Cs2CaI3Br (Immm) | r2SCAN+rVV10 | average electron effective mass 0.68 mₑ
Be2F6KNa (C2/c, No. 15) | r²SCAN | average electron effective mass 0.61 mₑ
ClMoSe4 (P-1, No. 2) | r2SCAN+rVV10 | average electron effective mass 0.71 mₑ
F5InKLi (C2/c, No. 15) | r²SCAN | average electron effective mass 0.70 mₑ
C11H14ClNO3S (P-1, No. 2) | r2SCAN+rVV10 | average electron effective mass 8.20 mₑ
arsenic monoselenide (AsSe) (P212121, No. 19) | r2SCAN+rVV10 | average electron effective mass 0.54 mₑ
La2O7SrTe (P21/c, No. 14) | r²SCAN | average electron effective mass 0.71 mₑ
AsBeLi (P4/nmm, No. 129) | r²SCAN | average electron effective mass 0.33 mₑ
Ag2Se3Sn (Fdd2, No. 43) | r2SCAN+rVV10 | average electron effective mass 0.15 mₑ
C4H4MnN8O2 (P21/c, No. 14) | r2SCAN+rVV10 | average electron effective mass 3.30 mₑ
C8H7N3OS (P21/c, No. 14) | r2SCAN+rVV10 | average electron effective mass 2.00 mₑ
CuSeO3 (P21/c) | r2SCAN+rVV10 | average electron effective mass 21.00 mₑ
LaAcCr2O8 (I-4m2) | r2SCAN+U | average electron effective mass 3.50 mₑ
MgThSe3 (Cmcm) | r²SCAN | average electron effective mass 1.20 mₑ
Ag2CeLaO2Se2 (P4mm, No. 99) | r²SCAN | average electron effective mass 0.32 mₑ
AgAsO5Zr (C2/c, No. 15) | r²SCAN | average electron effective mass 0.49 mₑ
CeCl8Na2Ti (P2/m, No. 10) | r2SCAN+U+rVV10 | average electron effective mass 17.00 mₑ
AgO8S2Y (R-3, No. 148) | r²SCAN | average electron effective mass 0.75 mₑ
F2N2Pd (C2/m, No. 12) | r2SCAN+rVV10 | average electron effective mass 13.00 mₑ
Mn2FeGaO6 (P1) | r2SCAN+U | average electron effective mass 1.60 mₑ
LuScCCl2 (P3m1) | r2SCAN+rVV10 | average electron effective mass 0.54 mₑ
Sr2ZrWO6 (P-1) | r2SCAN+U | average electron effective mass 0.69 mₑ
CaMnO2 (Pmmn) | r2SCAN+U | average electron effective mass 0.39 mₑ
CuF5Fr (Immm, No. 71) | r²SCAN | average electron effective mass 0.81 mₑ
AsPRh (P21/c, No. 14) | r²SCAN | average electron effective mass 1.40 mₑ
K4MgH6 (P4/mnc) | r²SCAN | average electron effective mass 0.53 mₑ
Cr(BF4)F (C2/c) | r2SCAN+U | average electron effective mass 5.60 mₑ
Br8NaPb2Pu (P-1, No. 2) | r2SCAN+rVV10 | average electron effective mass 12.00 mₑ
C4Ca3O12Sr (R32, No. 155) | r²SCAN | average electron effective mass 1.50 mₑ
Ac4N2SSe2 (C2/m, No. 12) | r2SCAN+rVV10 | average electron effective mass 0.88 mₑ
Ag2Ba2CaS4 (C2/m, No. 12) | r2SCAN+rVV10 | average electron effective mass 0.38 mₑ
CdPtF6 (P-31c) | r²SCAN | average electron effective mass 1.90 mₑ